Computed values

r²SCAN shifted to the HSE06 gap run on Na₂ScF₅ in Cmcm, #63 finished: lowest photon energy with direct absorption coefficient α_dir ≥ 1 μm⁻¹ = 9.09 eV, calculated absorption onset relative to the band gap = 0.31 eV, lowest photon energy with direct absorption coefficient α_dir ≥ 10 μm⁻¹ = 9.18 eV, direct optical absorption coefficient α at λ = 589 nm = 0.00 per μm, theoretical maximum power conversion efficiency of a 0.5 μm thick solar cell from direct absorption = 0.0 %
r²SCAN+U shifted to the HSE06 gap run on Ba4NiRe2O12 in R-3m finished: lowest photon energy with direct absorption coefficient α_dir ≥ 1 μm⁻¹ = 3.53 eV, calculated absorption onset relative to the band gap = 0.14 eV, lowest photon energy with direct absorption coefficient α_dir ≥ 10 μm⁻¹ = 3.65 eV, direct optical absorption coefficient α at λ = 589 nm = 0.00 per μm, theoretical maximum power conversion efficiency of a 0.5 μm thick solar cell from direct absorption = 1.2 %
r²SCAN+rVV10 shifted to the HSE06 gap run on UC₁₀O₂N₂H₁₀Cl₄ in P1̄, #2 finished: lowest photon energy with direct absorption coefficient α_dir ≥ 1 μm⁻¹ = 3.55 eV, calculated absorption onset relative to the band gap = 0.05 eV, lowest photon energy with direct absorption coefficient α_dir ≥ 10 μm⁻¹ = 4.04 eV, direct optical absorption coefficient α at λ = 589 nm = 0.00 per μm, theoretical maximum power conversion efficiency of a 0.5 μm thick solar cell from direct absorption = 1.0 %
r²SCAN shifted to the HSE06 gap run on Ba2BN2F in Pnma finished: lowest photon energy with direct absorption coefficient α_dir ≥ 1 μm⁻¹ = 3.96 eV, calculated absorption onset relative to the band gap = 0.27 eV, lowest photon energy with direct absorption coefficient α_dir ≥ 10 μm⁻¹ = 4.19 eV, direct optical absorption coefficient α at λ = 589 nm = 0.00 per μm, theoretical maximum power conversion efficiency of a 0.5 μm thick solar cell from direct absorption = 0.1 %
r²SCAN shifted to the HSE06 gap run on Li2AgPO4 in I-42m finished: lowest photon energy with direct absorption coefficient α_dir ≥ 1 μm⁻¹ = 5.17 eV, calculated absorption onset relative to the band gap = 1.22 eV, lowest photon energy with direct absorption coefficient α_dir ≥ 10 μm⁻¹ = 6.65 eV, direct optical absorption coefficient α at λ = 589 nm = 0.00 per μm, theoretical maximum power conversion efficiency of a 0.5 μm thick solar cell from direct absorption = 0.0 %
r²SCAN+rVV10 shifted to the HSE06 gap run on FrCaBiCl₆ in P312, #149 finished: lowest photon energy with direct absorption coefficient α_dir ≥ 1 μm⁻¹ = 5.14 eV, calculated absorption onset relative to the band gap = 0.04 eV, lowest photon energy with direct absorption coefficient α_dir ≥ 10 μm⁻¹ = 5.21 eV, direct optical absorption coefficient α at λ = 589 nm = 0.00 per μm, theoretical maximum power conversion efficiency of a 0.5 μm thick solar cell from direct absorption = 0.0 %
r²SCAN shifted to the HSE06 gap run on CsZrF₅ in P4/mmm, #123 finished: lowest photon energy with direct absorption coefficient α_dir ≥ 1 μm⁻¹ = 8.75 eV, calculated absorption onset relative to the band gap = 0.52 eV, lowest photon energy with direct absorption coefficient α_dir ≥ 10 μm⁻¹ = 8.83 eV, direct optical absorption coefficient α at λ = 589 nm = 0.00 per μm, theoretical maximum power conversion efficiency of a 0.5 μm thick solar cell from direct absorption = 0.0 %
r²SCAN shifted to the HSE06 gap run on Cs₃Pu(PO₄)₂ in C2/m, #12 finished: lowest photon energy with direct absorption coefficient α_dir ≥ 1 μm⁻¹ = 4.15 eV, calculated absorption onset relative to the band gap = 0.36 eV, lowest photon energy with direct absorption coefficient α_dir ≥ 10 μm⁻¹ = 6.45 eV, direct optical absorption coefficient α at λ = 589 nm = 0.00 per μm, theoretical maximum power conversion efficiency of a 0.5 μm thick solar cell from direct absorption = 0.0 %
r²SCAN+U+rVV10 shifted to the HSE06 gap run on NiFe2Cl8 in C2/m finished: lowest photon energy with direct absorption coefficient α_dir ≥ 1 μm⁻¹ = 3.39 eV, calculated absorption onset relative to the band gap = 0.08 eV, lowest photon energy with direct absorption coefficient α_dir ≥ 10 μm⁻¹ = 3.54 eV, direct optical absorption coefficient α at λ = 589 nm = 0.00 per μm, theoretical maximum power conversion efficiency of a 0.5 μm thick solar cell from direct absorption = 1.8 %
r²SCAN shifted to the HSE06 gap run on RbTlF₄ in Pbcm, #57 finished: lowest photon energy with direct absorption coefficient α_dir ≥ 1 μm⁻¹ = 5.26 eV, calculated absorption onset relative to the band gap = 0.72 eV, lowest photon energy with direct absorption coefficient α_dir ≥ 10 μm⁻¹ = 5.85 eV, direct optical absorption coefficient α at λ = 589 nm = 0.00 per μm, theoretical maximum power conversion efficiency of a 0.5 μm thick solar cell from direct absorption = 0.0 %
r²SCAN+rVV10 shifted to the HSE06 gap run on silicon diselenide in P2₁/c, #14 finished: lowest photon energy with direct absorption coefficient α_dir ≥ 1 μm⁻¹ = 3.44 eV, calculated absorption onset relative to the band gap = 0.34 eV, lowest photon energy with direct absorption coefficient α_dir ≥ 10 μm⁻¹ = 3.86 eV, direct optical absorption coefficient α at λ = 589 nm = 0.00 per μm, theoretical maximum power conversion efficiency of a 0.5 μm thick solar cell from direct absorption = 1.5 %
r²SCAN+rVV10 shifted to the HSE06 gap run on beta-lead(II) phosphate in R3̄m, #166 finished: lowest photon energy with direct absorption coefficient α_dir ≥ 1 μm⁻¹ = 4.79 eV, calculated absorption onset relative to the band gap = 0.19 eV, lowest photon energy with direct absorption coefficient α_dir ≥ 10 μm⁻¹ = 5.54 eV, direct optical absorption coefficient α at λ = 589 nm = 0.00 per μm, theoretical maximum power conversion efficiency of a 0.5 μm thick solar cell from direct absorption = 0.0 %
r²SCAN+U shifted to the HSE06 gap run on CsFeF₃ in Cmmm, #65 finished: lowest photon energy with direct absorption coefficient α_dir ≥ 1 μm⁻¹ = 6.22 eV, calculated absorption onset relative to the band gap = 2.04 eV, lowest photon energy with direct absorption coefficient α_dir ≥ 10 μm⁻¹ = 6.30 eV, direct optical absorption coefficient α at λ = 589 nm = 0.00 per μm, theoretical maximum power conversion efficiency of a 0.5 μm thick solar cell from direct absorption = 0.0 %
r²SCAN shifted to the HSE06 gap run on Cs₂SrPa₂O₇ in I4/mmm, #139 finished: lowest photon energy with direct absorption coefficient α_dir ≥ 1 μm⁻¹ = 5.45 eV, calculated absorption onset relative to the band gap = 0.39 eV, lowest photon energy with direct absorption coefficient α_dir ≥ 10 μm⁻¹ = 5.97 eV, direct optical absorption coefficient α at λ = 589 nm = 0.00 per μm, theoretical maximum power conversion efficiency of a 0.5 μm thick solar cell from direct absorption = 0.0 %
r²SCAN+rVV10 shifted to the HSE06 gap run on C₁₄H₁₁N₃O₂ in P1̄, #2 finished: lowest photon energy with direct absorption coefficient α_dir ≥ 1 μm⁻¹ = 3.03 eV, calculated absorption onset relative to the band gap = 0.09 eV, lowest photon energy with direct absorption coefficient α_dir ≥ 10 μm⁻¹ = 3.99 eV, direct optical absorption coefficient α at λ = 589 nm = 0.00 per μm, theoretical maximum power conversion efficiency of a 0.5 μm thick solar cell from direct absorption = 3.2 %
r²SCAN shifted to the HSE06 gap run on CaHf(PO₄)₂ in Pnma, #62 finished: lowest photon energy with direct absorption coefficient α_dir ≥ 1 μm⁻¹ = 7.28 eV, calculated absorption onset relative to the band gap = 0.17 eV, lowest photon energy with direct absorption coefficient α_dir ≥ 10 μm⁻¹ = 7.33 eV, direct optical absorption coefficient α at λ = 589 nm = 0.00 per μm, theoretical maximum power conversion efficiency of a 0.5 μm thick solar cell from direct absorption = 0.0 %
r²SCAN+rVV10 shifted to the HSE06 gap run on C6H4AgN3O3 in P-1 finished: lowest photon energy with direct absorption coefficient α_dir ≥ 1 μm⁻¹ = 3.37 eV, calculated absorption onset relative to the band gap = 0.11 eV, lowest photon energy with direct absorption coefficient α_dir ≥ 10 μm⁻¹ = 3.64 eV, direct optical absorption coefficient α at λ = 589 nm = 0.00 per μm, theoretical maximum power conversion efficiency of a 0.5 μm thick solar cell from direct absorption = 1.8 %
r²SCAN+rVV10 shifted to the HSE06 gap run on C₇H₃OClF₂ in P1̄, #2 finished: lowest photon energy with direct absorption coefficient α_dir ≥ 1 μm⁻¹ = 3.87 eV, calculated absorption onset relative to the band gap = 0.04 eV, lowest photon energy with direct absorption coefficient α_dir ≥ 10 μm⁻¹ = 4.32 eV, direct optical absorption coefficient α at λ = 589 nm = 0.00 per μm, theoretical maximum power conversion efficiency of a 0.5 μm thick solar cell from direct absorption = 0.1 %
r²SCAN+U shifted to the HSE06 gap run on warwickite-type MgFeO(BO₃) finished: lowest photon energy with direct absorption coefficient α_dir ≥ 1 μm⁻¹ = 3.53 eV, calculated absorption onset relative to the band gap = 0.06 eV, lowest photon energy with direct absorption coefficient α_dir ≥ 10 μm⁻¹ = 3.72 eV, direct optical absorption coefficient α at λ = 589 nm = 0.00 per μm, theoretical maximum power conversion efficiency of a 0.5 μm thick solar cell from direct absorption = 1.1 %
r²SCAN shifted to the HSE06 gap run on Pu₂Si₂O₇ in C2/m, #12 finished: lowest photon energy with direct absorption coefficient α_dir ≥ 1 μm⁻¹ = 3.50 eV, calculated absorption onset relative to the band gap = 0.08 eV, lowest photon energy with direct absorption coefficient α_dir ≥ 10 μm⁻¹ = 3.58 eV, direct optical absorption coefficient α at λ = 589 nm = 0.00 per μm, theoretical maximum power conversion efficiency of a 0.5 μm thick solar cell from direct absorption = 1.2 %
r²SCAN+rVV10 shifted to the HSE06 gap run on NaYZnSe3 in P21/m finished: lowest photon energy with direct absorption coefficient α_dir ≥ 1 μm⁻¹ = 3.32 eV, calculated absorption onset relative to the band gap = 0.50 eV, lowest photon energy with direct absorption coefficient α_dir ≥ 10 μm⁻¹ = 3.66 eV, direct optical absorption coefficient α at λ = 589 nm = 0.00 per μm, theoretical maximum power conversion efficiency of a 0.5 μm thick solar cell from direct absorption = 2.1 %
r²SCAN shifted to the HSE06 gap run on CaSn(OH)₂Br₂ in P3m1, #156 finished: lowest photon energy with direct absorption coefficient α_dir ≥ 1 μm⁻¹ = 4.20 eV, calculated absorption onset relative to the band gap = 0.98 eV, lowest photon energy with direct absorption coefficient α_dir ≥ 10 μm⁻¹ = 4.21 eV, direct optical absorption coefficient α at λ = 589 nm = 0.00 per μm, theoretical maximum power conversion efficiency of a 0.5 μm thick solar cell from direct absorption = 0.0 %
r²SCAN+U shifted to the HSE06 gap run on K3Mn(AsO4)2 in C2/m finished: lowest photon energy with direct absorption coefficient α_dir ≥ 1 μm⁻¹ = 3.68 eV, calculated absorption onset relative to the band gap = 0.69 eV, lowest photon energy with direct absorption coefficient α_dir ≥ 10 μm⁻¹ = 3.73 eV, direct optical absorption coefficient α at λ = 589 nm = 0.00 per μm, theoretical maximum power conversion efficiency of a 0.5 μm thick solar cell from direct absorption = 0.9 %
r²SCAN+rVV10 shifted to the HSE06 gap run on Cs₃Eu₂I₂Br₅ in I4/mmm, #139 finished: lowest photon energy with direct absorption coefficient α_dir ≥ 1 μm⁻¹ = 3.23 eV, calculated absorption onset relative to the band gap = 0.06 eV, lowest photon energy with direct absorption coefficient α_dir ≥ 10 μm⁻¹ = 3.68 eV, direct optical absorption coefficient α at λ = 589 nm = 0.00 per μm, theoretical maximum power conversion efficiency of a 0.5 μm thick solar cell from direct absorption = 2.6 %